Simulation summary

Crystal	Case	Functional	Remark	Transition level above valence band (+5/+4) [eV]	Transition level below conduction band (+5/+4) [eV]
C-type dysprosium oxide	N atom occupying an O lattice site	DD-RSH-CAM	an unsure finite-size correction; the carriers may be the host's own; a charge may not be stable; the host's gap may be too wide; this method missed its lab check; 4f levels left out	0.55	6.17